DFT results

crystal, space group, system, method, remark, isotropic ²⁹Si hyperfine coupling a [MHz], axial ²⁹Si hyperfine coupling b (A∥ = a + 2b) [MHz]
diamond cubic elemental silicon, "Fd3̄m, no. 227", "Niᵢ-B_Si, charge 0, spin 1/2, about Cs symmetry, nucleus: Si with 4 Si at 2.36 to 2.40 Å and 1 Ni at 2.77 Å, 2.77 Å from the atom with the most spin", HSE06, the isotropic part lacks core polarization, -25.1, -2.03